Simulation summary

Formula & Case & Functional & Remark & Result \\
\hline
amorphous In-Ga-Zn oxide (In:Ga:Zn = 1:1:4) & O atom (bonded to 1 In, 1 Ga and 1 Zn; 3.66 Å from the defect) at an O vacancy holding two H (charge +2; as one H on metal and a hydroxyl; the missing O was bonded to 2 Ga and 1 Zn; nearest metals Ga at 1.8 Å, Zn at 1.9 Å, Ga at 2.0 Å, Ga at 3.2 Å and Ga at 3.4 Å) & HSE06 on r2SCAN geometries & such values missed their lab check; a learned potential made the glass & oxygen-17 quadrupolar coupling C_Q -4.60 MHz \\
amorphous In-Ga-Zn oxide (In:Ga:Zn = 5:1:3) & O atom (of a hydroxyl; neighbours Zn at 2.00 Å (which has 3 O), Zn at 2.11 Å (4 O), Zn at 2.16 Å (5 O); H at 0.991 Å; 0.99 Å from the defect) at interstitial H (charge -1; as a hydroxyl; nearest metals Zn at 2.3 Å, Zn at 2.6 Å, Zn at 2.6 Å, In at 2.7 Å and Ga at 3.0 Å) & HSE06 on r2SCAN geometries & such values missed their lab check; a learned potential made the glass; it may ionize in a larger cell; metals trap two of the electrons, and in HSE06 such forms are almost never as stable as charge +1 & oxygen-17 quadrupolar coupling C_Q -4.70 MHz; asymmetry parameter of the nuclear quadrupole interaction 0.29 \\
a-In–Ga–Zn–O with cation ratio In:Ga:Zn = 2:1:3 & O atom (bonded to 2 In and 2 Zn; 1.81 Å from the defect) at interstitial H (charge +1; as a hydroxyl; nearest metals Zn at 2.3 Å, In at 2.3 Å, Zn at 2.4 Å, Ga at 2.7 Å and Zn at 3.0 Å) & r²SCAN & such values missed their lab check; a learned potential made the glass & oxygen-17 quadrupolar coupling C_Q -2.51 MHz; asymmetry parameter of the nuclear quadrupole interaction 0.88 \\
amorphous In-Ga-Zn oxide (In:Ga:Zn = 1:3:2) & O atom (neighbours Ga at 1.89 Å (which has 3 O), Zn at 1.98 Å (4 O), Zn at 2.06 Å (5 O), Zn at 2.08 Å (5 O); 2.72 Å from the defect) at an O vacancy (charge 0; the missing O was bonded to 3 Ga; nearest metals Ga at 1.4 Å, Ga at 1.6 Å, Ga at 3.3 Å, Zn at 3.3 Å and Zn at 3.3 Å) & r²SCAN & such values missed their lab check; a learned potential made the glass & oxygen-17 quadrupolar coupling C_Q 3.16 MHz; asymmetry parameter of the nuclear quadrupole interaction 0.28 \\
a-In–Ga–Zn–O with cation ratio In:Ga:Zn = 2:2:1 & O atom (bonded to 2 In, 1 Ga and 1 Zn; 2.95 Å from the defect) at interstitial H (charge -1; as H on metal; nearest metals In at 1.7 Å, Ga at 2.5 Å, Ga at 2.6 Å, Ga at 3.3 Å and Ga at 3.3 Å) & LAK on r2SCAN geometries & such values missed their lab check; a learned potential made the glass; the structure isn't a minimum in HSE06; usually not the lowest form at this charge & oxygen-17 quadrupolar coupling C_Q -2.97 MHz \\
amorphous InZnO_x (In/Zn = 1/3) & O atom (bonded to 2 In and 2 Zn; 3.52 Å from the defect) at interstitial H (charge +1; as a hydroxyl; nearest metals Zn at 2.4 Å, Zn at 2.5 Å, Zn at 2.6 Å, In at 2.7 Å and Zn at 2.8 Å) & r²SCAN & such values missed their lab check; a learned potential made the glass; includes a lasting rearrangement of the glass & oxygen-17 quadrupolar coupling C_Q 1.95 MHz; asymmetry parameter of the nuclear quadrupole interaction 0.76 \\
a-In–Ga–Zn–O with cation ratio In:Ga:Zn = 5:1:6 & O atom (bonded to 2 In and 2 Zn; to 1 In and 2 Zn without the defect; 3.14 Å from the defect) at an O vacancy (charge +2; the missing O was bonded to 2 In and 1 Ga; nearest metals In at 2.2 Å, Ga at 2.5 Å, Zn at 3.2 Å, Zn at 3.3 Å and In at 3.3 Å) & LAK on r2SCAN geometries & such values missed their lab check; a learned potential made the glass; includes a lasting rearrangement of the glass; the sign means little, as η is near 1 & oxygen-17 quadrupolar coupling C_Q -2.71 MHz \\
a-InGaZnO4 cooled at a rate of 270 × 10¹² K/s & O atom (bonded to 2 In and 2 Zn; 3.41 Å from the defect) at an O vacancy holding one H (charge +1; as H on metal; the missing O was bonded to 2 In and 2 Ga; nearest metals Ga at 1.9 Å, In at 2.2 Å, Ga at 2.6 Å, In at 2.8 Å and In at 3.5 Å) & LAK on r2SCAN geometries & such values missed their lab check; a learned potential made the glass; the sign means little, as η is near 1 & oxygen-17 quadrupolar coupling C_Q -2.59 MHz \\
amorphous In-Ga-Zn oxide (In:Ga:Zn = 2:3:1) & O atom (bonded to 1 In, 1 Ga and 1 Zn at 1.84 to 2.04 Å), defect-free, quenched sample 1 & r2SCAN with semicore states & such values missed their lab check; a learned potential made the glass & oxygen-17 quadrupolar coupling C_Q 5.23 MHz \\
a-In–Ga–Zn–O with cation ratio In:Ga:Zn = 1:4:1 & O atom (bonded to 3 Ga and 1 Zn at 1.88 to 2.11 Å), defect-free, melt-quenched sample 1 & r2SCAN with semicore states & such values missed their lab check; a learned potential made the glass & oxygen-17 quadrupolar coupling C_Q -1.94 MHz \\
a-In–Ga–Zn–O with cation ratio In:Ga:Zn = 3:1:2 & O atom (bonded to 1 In and 2 Ga; 2.89 Å from the defect) at an O vacancy (charge 0; the missing O was bonded to 1 In, 1 Ga and 2 Zn; nearest metals Ga at 1.7 Å, Zn at 1.8 Å, Zn at 1.9 Å, In at 2.6 Å and Ga at 3.3 Å) & r²SCAN & such values missed their lab check; a learned potential made the glass & oxygen-17 quadrupolar coupling C_Q 5.95 MHz; asymmetry parameter of the nuclear quadrupole interaction 0.45 \\
amorphous In-Ga-Zn oxide (In:Ga:Zn = 2:1:2) & O atom (bonded to 1 In and 3 Zn; 3.31 Å from the defect) at an O vacancy (charge +2; the missing O was bonded to 3 In; nearest metals In at 2.2 Å, In at 2.9 Å, In at 3.0 Å, Zn at 3.1 Å and Ga at 3.6 Å) & r²SCAN & such values missed their lab check; a learned potential made the glass & oxygen-17 quadrupolar coupling C_Q -4.34 MHz; asymmetry parameter of the nuclear quadrupole interaction 0.23 \\